Simulation summary

When Mg2SiO4 (olivine, Pnma) is measured, the density is 3.22 g/cm³.
Task: estimate the r²SCAN result for Mg2SiO4 in Cmmm, No. 65.
Answer: density 3.42 g/cm^3, energy relative to competing phases 150 meV/atom and E_coh per atom 5.71 eV/atom

Experiment gives AlPO4 (phase not stated) an optical gap of 8.1 eV.
Task: estimate the DD-RSH-CAM result for AlPO4 in Pnma, No. 62.
Answer: theoretical band gap 10.49 eV

Q: What does r2SCAN+rVV10 give for ScNbOSe3 in Pnma, No. 62?
A: The net magnetic moment μ is 0.00 Bohr magnetons per atom.

Task: estimate the r2SCAN+rVV10, without spin-orbit coupling, at 300 K result for KP3I4 in P-1, No. 2.
Answer: electron effective mass for density of states calculations 1.19 m₀ and hole density-of-states effective mass 5.15 m₀

Q: What does r²SCAN give for MgAlGeN3 in Pna21?
A: The cell volume per atom is 11.3 A^3/atom.

Task: estimate the GGA-PBEsol result for Ti5MoSn2 in P-4m2.
Answer: density 6.98 g/cm^3, energy relative to competing phases 54 meV/atom and electronic density of states at the Fermi level N(EF) 1.75 per eV per atom

Task: estimate the r²SCAN result for a Mn3Fe(112) slab in Immm, No. 71.
Answer: surface energy 1.99 J/m^2

Q: What does r2SCAN+rVV10 give for AgAsSe3 in P2_1, No. 4?
A: The density is 5.54 g/cm^3, the energy relative to competing phases is 51 meV/atom and the E_coh per atom is 2.93 eV/atom.